A 2D sheet of WHfSe4 [Cm] (2-layer) was studied in LDA, where its work function equals 5.85 eV.
Within PBEsol, the TaWO4 (010) surface [Cmmm] (14.2 Å thin film) is found to have a work function of 5.09 eV.
MoGeSi [I4mm] was studied in PET-OMat-S (machine-learned potential), where its lowest optical phonon at the zone centre (negative if imaginary) equals 185.7 cm⁻¹.
SnSi3Ge4 [P-43m] was studied in r2SCAN, where its bulk modulus equals 75 GPa.
Ti2GeO6 [C2] was studied in WC (remark: doubtful: it includes the strain energy of another functional's geometry), where its energy of mixing from GeO2 and TiO2 in the P3121 structure equals 3.509 meV/atom.
In3BN4 [P-43m] was studied in PBEsol (remark: doubtful), where its density of states within about 0.4 eV of the Fermi level equals 0.024 states/eV per atom.
A neutral O interstitial (O_i) in Se [P3121] (27 atoms per supercell) was studied in PBE+D3(BJ), where its largest shift of a host atom equals 0.476 Å.
Within PBEsol, the Ta2GaC MAX phase (11-20) surface [P63/mmc] (7.7 Å thin film) is found to have a work function of 3.95 eV.